DFT results

compound  symmetry  functional  result
Cs2Co3RhF12  C2/m  HSE06  calculated band gap 0.57 eV
(NH4)2MoF6  P-3m1, no. 164  HSE06  sizes of the largest moments within atomic spheres (Mo) 1.11 μB